tsumoite (bismuth monotelluride), -3% biaxial strain parallel to (0001); optB88-vdW; computed band gap 0.00 eV
Sb2Te3, sheet, +1.5% biaxial strain in its plane; DFT-PBE; lowest optical phonon at the zone centre (negative if imaginary) 43.98 cm⁻¹
orthorhombic SnGeSi in #44; DFT-PBEsol; formation energy 0.09 eV per atom
CdZnO2 in P-4m2; DFT-PBEsol; lattice constant a 3.366 Å; lattice constant c 4.906 Å; density 6.268 g/cm³; mean distance to the nearest neighbour 2.036 Å; shortest distance from O to its first shell of neighbours 1.985 Å; longest distance from O to its first shell of neighbours 2.189 Å
cubic HfSc$_{3}$N$_{4}$ in #221; DFT-PBEsol; density of states within about 0.2 eV of the Fermi level 0.144 states/eV per atom
cubic KTlCr$_{2}$F$_{6}$ in #225, +1% biaxial strain parallel to (001); MACE-MPA-0 (machine-learned potential) (remark: doubtful: this method may have relaxed the cell to another structure than the given one); volume 16.0 Å³ per atom
trigonal ordered Hg$_{0.25}$Zn$_{0.75}$S in #156; Stillinger-Weber (force field); shear modulus (Hill average) 25.21 GPa; Young's modulus (Hill average) 68.65 GPa; elastic constant C11 119.3 GPa; elastic constant C12 63.61 GPa; elastic constant C13 63.54 GPa; elastic constant C33 123.8 GPa
monoclinic ordered AlAs$_{0.25}$Sb$_{0.75}$ in #8, -0.75% biaxial strain parallel to (010); GLLB-SC; mean electron effective mass 0.31 electron masses